Simulation summary

Within HSE, a (010) slab of monoclinic Ba2BrP7 (P2_1/m) (half a plane of P termination above P, Ba2P3Br, P, 2 P and P, from the bulk band edges) is found to have an ionization potential (IP) of 5.16 eV. Te_Sb in monoclinic Na2O7Sb4 (C2/c) (8f site at (0.21, 0.43, 0.28), most favorable growth conditions for the defect) was studied in r2SCAN with HSE06 band edges, where its formation energy in the +1 charge state with the Fermi level at the valence band maximum equals -0.64 eV, its formation energy in the 0 charge state with the Fermi level at the valence band maximum equals 2.59 eV, its formation energy in the -1 charge state with the Fermi level at the valence band maximum equals 5.04 eV, its formation energy in the -2 charge state with the Fermi level at the valence band maximum equals 7.79 eV and its formation energy in the -3 charge state with the Fermi level at the valence band maximum equals 10.35 eV. A (11-1) slab of monoclinic F2In (C2/c) (F termination above half a plane of In and F) was studied in r²SCAN, where its surface energy σ equals 0.41 J/m^2. Within HSE, a (110) slab of orthorhombic Ag2SeSnTe2 (Cmc2_1) (SnTeSe termination above Ag, from the bulk band edges) is found to have an ionization potential (IP) of 5.46 eV. Within r2SCAN+rVV10, a (130) slab of orthorhombic zirconium trisulfide (Cmcm) (S termination above S (out of ZrS), Zr (out of ZrS), S and S, from the bulk band edges) is found to have an ionization potential (IP) of 5.88 eV. An isolated Al impurity in orthorhombic La2Rh3Sn5 (Ibam) was studied in r²SCAN (remark: it replaces Sn; with a chemical potential of -0.45 eV for the replaced atom), where its heat of solution ΔH_sol from the pure element equals -0.64 eV. V_Ta in monoclinic Li5O5Ta (C2/m) was studied in r2SCAN with HSE06 band edges (remark: further charges may be stable), where its (4-/5-) transition level above the valence band equals 3.79 eV and its (4-/5-) transition level below the conduction band equals 1.58 eV. V_Cl in orthorhombic Cl9Cs5Nb2S4 (Immm) (crystallographic site 8l, atomic coordinates 0, 0.25, 0.13) was studied in r2SCAN+rVV10 with HSE06 band edges, where its (1+/0) donor level above the valence band equals 0.99 eV, its (1+/0) donor level below the conduction band equals 1.69 eV, its (0/1-) acceptor level above the valence band equals 1.40 eV and its (0/1-) acceptor level below the conduction band equals 1.28 eV.